Calculated properties

[DFT (PBE)] TiSe, slab cut parallel to the (001) plane, about 9 Å thick, with B for the outermost Se: density of states N(E) averaged over approximately EF ± 0.2 eV = 0.729 states/eV per atom, DOS spin polarization near EF = -2.48 %, maximum local spin moment = 0.321 μB
[DFT (PBE)] tetragonal MnCoCuAl in P4mm, (110) slab, 6.3 Å film (remark: not the ground state): γ_surf = 1.60 J m⁻²